Computed values

According to PBEsol, H diffusion along the Σ3 (111)[1-10] symmetric tilt grain boundary in bcc W (remark: the same calculation in r2SCAN missed its lab check) has a relative energy of substitutional H, referenced to the most stable H state there of 1.60 eV and an excess energy of H on an interstitial site over the most favorable H configuration there of 0.00 eV.
At the r2SCAN+rVV10 level, lattice diffusion of H in Ru (remark: the same calculation in r2SCAN missed its lab check) shows a relative energy of substitutional H, referenced to the most stable H state there of 2.55 eV and an excess energy of H on an interstitial site over the most favorable H configuration there of 0.00 eV.